Simulation summary

Q: What does PBE give for Li2IrAl (F-43m)?
A: The formation energy is -0.47 eV/atom.